Simulation summary

BiSbTe3, 2D slab
functional: GGA-PBE
remark: doubtful
electron affinity (EA): 4.20 eV

PbSe (lead selenide) [Cmcm, #63], 2D slab, 3 monolayers
functional: LDA
electron affinity (EA): 3.68 eV
measured: PbSe (Fm-3m): electron affinity = 4.2 eV